Computed values

Compound, Space group, Case, Functional, Result
Cu2Ga2TeSe3, C2, -, DFT (r2SCAN), ΔE_f -0.5 eV atom⁻¹
WAl, Fd-3m, (331) surface plane, DFT (r2SCAN), work function Φ 4.7 eV
Ba2ZnWO6 (barium zinc tungstate), Fm-3m, -, G0W0 with spin-orbit coupling, calculated band gap 4.8 eV
YSb3S6, P2_1/m, -, "derived from HSE06, and from the study of doping limits (r2SCAN+rVV10, against HSE06's band edges)", Fermi energy range ΔE_F between the two doping limits 0.96 eV